Simulation summary

Q: What does LDA give for 4H-SiC (remark: doubtful: it includes the strain energy of another functional's geometry)?
A: The formation enthalpy is -0.28 eV/atom.
Experiment gives it a formation enthalpy of -66.6 kJ/mol (4H).